DFT results

Calculations on Nb replacing Hf paired with C replacing O in m-HfO2 (charge +2, spin 1/2, on the O site with 3 Hf at a mean 2.08 Å, about C1 symmetry, nucleus: C with 1 O at 1.40 Å, 1 Nb at 2.02 Å and 1 Hf at 2.30 Å, part of the defect and with the most spin) with DFT-HSE06 yield a ¹³C hyperfine tensor eigenvalue with the smallest absolute value of 17.9 MHz, an intermediate-magnitude principal value of the ¹³C hyperfine tensor of 28.3 MHz, an A(¹³C) principal value (largest in magnitude) of 197 MHz and a core polarisation term of the ¹³C isotropic HFCC of -68.2 MHz.
With rev-vdW-DF2, we obtain for Rh(EtCp)(cod) adsorbed on Rh(111) precovered with 10.2 H per nm² (1.57 nm² cell, cod: 1,5-cyclooctadiene) (remark: this method missed its lab check on clean surfaces) an adsorption energy (negative values indicate binding) of -1.40 eV and a change in adsorption energy relative to the clean surface (positive = weaker binding) of 0.17 eV.